Calculated properties

NbWMo2S8 (space group Pmm2); PBE+D3(BJ); mixing energy relative to WMoS₄ and NbMoS₄ in the Pmmn structure 1.736 meV atom⁻¹